DFT results

YWN2 in Pnma, (001) surface, 10.4 Å film
functional: HSE06
remark: doubtful
work function: 4.11 eV

La3Ni2Ge2 in Immm, (010) surface, 8.6 Å film
functional: LDA
work function: 2.72 eV

Ta4CN3 in P-6m2, hexagonal, (11-20) surface plane, 7.4 Å thick
functional: r2SCAN
work function: 4.57 eV

ScGe2 in Cmcm, (100) surface, 7.7 Å film
functional: r2SCAN
work function: 3.19 eV